crystal	symmetry	case	theory	total boron spin population [electrons]	total carbon spin population [electrons]	total nitrogen spin population [electrons]
B1 N1	#216	C-vacancy pair (C$_{B}$–V$_{B}$), q = +1, S = 3/2, approximate Cs symmetry	HSE06	-0.04	-0.01	3.05